Rh(hfac)(CO)2/HCHO thermal ALD process for Rh on Rh(111), doses: 10 Pa for 2 s then 100 Pa for 10 s, with 5 s purges, hfac: hexafluoroacetylacetonate by a mean-field microkinetic model on r2SCAN+rVV10//rev-vdW-DF2 (worse than guessing on published processes) (remark: this model missed its lab check; the model has no sink for the precursor's carbon, so any that stays limits growth; the slab's lower magnetic state isn't used; self-limited growth, with solid C favoured) → net Rh gain per ALD cycle at a substrate temperature of 300 °C 2.5 atoms/nm²